| compound | space group | case | method | remark | result |
|---|---|---|---|---|---|
| In3AlAs4 | P-43m | Mn on Al's site, an ordered alloy, with the pure elements as reservoirs | rev-vdW-DF2 with HSE06 band edges | not checked against measurements | formation energy with the Fermi level at midgap 1.66 eV; equilibrium charge state for a mid-gap Fermi level -1 e |
| rhombohedral Bi2Se3 | No. 166 | sulfur-on-selenium substitution (S(Se)), Wyckoff site 3a, coordination number 6 with Bi ligands, mean distance 3.07 Å, each chemical potential equal to the energy per atom of the pure element | rev-vdW-DF2 with HSE06 band edges | not checked against measurements | formation energy with the Fermi level at midgap -0.03 eV; equilibrium charge state for a mid-gap Fermi level 0.00 e |
| stibnite Sb2S3 | No. 62 | sodium-on-antimony substitution (Na(Sb)), Wyckoff position 4c, 6-fold coordinated by S, mean distance 2.84 Å, elemental reservoirs | HSE | a lower state may be missing; not checked against measurements | formation energy with the Fermi level at midgap -1.48 eV; equilibrium charge state for a mid-gap Fermi level -2 e; formation energy at the VBM for charge state 0 -0.83 eV; formation energy at the VBM for charge state -2 0.35 eV |
| rock-salt PbSe | - | aluminum-on-lead substitution (Al(Pb)), each chemical potential set to the energy per atom of the pure element | r2SCAN+rVV10 with HSE06 band edges | not checked against measurements | formation energy with the Fermi level at midgap 0.03 eV; equilibrium charge state for a mid-gap Fermi level 1 e |
| CdTe | - | iodine-on-tellurium substitution (I(Te)), each chemical potential set to the energy per atom of the pure element | HSE | not checked against measurements | formation energy with the Fermi level at midgap 0.02 eV; equilibrium charge state for a mid-gap Fermi level 1 e; formation energy at the VBM for charge state +1 -0.77 eV |
| Ge4Se3S | No. 2 | titanium-on-germanium substitution (Ti(Ge)), ordered alloy phase, 2i site with 1 S and 2 Se in the first coordination shell, ⟨d⟩ = 2.53 Å, atoms exchanged with pure-element reservoirs | r2SCAN+rVV10 with HSE06 band edges | not checked against measurements | formation energy with the Fermi level at midgap -1.25 eV; equilibrium charge state for a mid-gap Fermi level 0.00 e |
| zinc-blende ZnS | No. 216 | titanium in an interstitial position (Ti(i)), each chemical potential set to the energy per atom of the pure element | HSE | a lower state may be missing; a hybrid suits this metal reservoir poorly; not checked against measurements | formation energy with the Fermi level at midgap 1.28 eV; equilibrium charge state for a mid-gap Fermi level 2 e; formation energy at the VBM for charge state +4 -2.65 eV; formation energy at the VBM for charge state +3 -2.59 eV; formation energy at the VBM for charge state +2 -2.10 eV; formation energy at the VBM for charge state +1 -0.13 eV |
| AlInP2 | No. 115 | zinc in an interstitial position (Zn(i)), each chemical potential set to the energy per atom of the pure element | HSE | a lower state may be missing; not checked against measurements | formation energy with the Fermi level at midgap 1.87 eV; equilibrium charge state for a mid-gap Fermi level 2 e; formation energy at the VBM for charge state +2 -0.39 eV; formation energy at the VBM for charge state +1 1.12 eV; formation energy at the VBM for charge state 0 3.07 eV |
| zinc-blende BN | - | platinum-on-boron substitution (Pt(B)), each chemical potential set to the energy per atom of the pure element | HSE | a hybrid suits this metal reservoir poorly; not checked against measurements | formation energy with the Fermi level at midgap 13.07 eV; equilibrium charge state for a mid-gap Fermi level 0.00 e; formation energy at the VBM for charge state +2 10.69 eV; formation energy at the VBM for charge state +1 11.30 eV; formation energy at the VBM for charge state 0 13.07 eV; formation energy at the VBM for charge state -1 16.64 eV |
| cubic Dy2O3 | - | silicon in an interstitial position (Si(i)), at the chemical-potential limit giving the lowest formation energy, Δμ(Si) = 0 eV (elemental reference) | r2SCAN with HSE06 band edges | a lower state may be missing; an unsure finite-size correction; the guest's 4f shell is frozen; not checked against measurements | formation energy with the Fermi level at midgap 0.15 eV |
| greenockite (CdS) | - | gadolinium-on-cadmium substitution (Gd(Cd)), each chemical potential set to the energy per atom of the pure element | r2SCAN+rVV10 with HSE06 band edges | the guest's 4f shell is frozen; not checked against measurements | formation energy with the Fermi level at midgap -3.32 eV; equilibrium charge state for a mid-gap Fermi level 1 e |
| AlGa3P4 | No. 215 | zinc-on-aluminum substitution (Zn(Al)), chemically ordered alloy, elemental reservoirs (Δμi = 0 for all species) | rev-vdW-DF2 with HSE06 band edges | not checked against measurements | formation energy with the Fermi level at midgap 0.80 eV; equilibrium charge state for a mid-gap Fermi level -1 e |